Computed values

[DFT (LDA)] CaGa2Si2 in #99 (remark: doubtful: the k-mesh, or the interpolation on it, may be too coarse): density of states N(E) averaged over approximately EF ± 0.2 eV = 0.136 states/eV per atom